First-principles data

cubic SrTiO3 by GGA-PBEsol -> theoretical Eg 1.9 eV; vs expt.: band gap 3.2 eV (298 K)
SrPt3O6 [Cmmm, orthorhombic] by MACE-MPA-0 (machine-learned potential) -> E_f -1.2 eV atom⁻¹
NbSTe [P-3m1, trigonal] by PBE+D3(BJ) -> E_f -0.8 eV atom⁻¹
Na2TaNbO6 [R-3, rhombohedral], -3% uniaxial strain along [0001], other dimensions held by HSE06@PBE -> theoretical Eg 4.2 eV